Simulation summary

Co2TiSi (space group Fm-3m)
functional: MACE-MPA-0 (a learned potential that was trained on PBE), at its own relaxed structure and not DFT's
atomic volume: 11.6 Å3/atom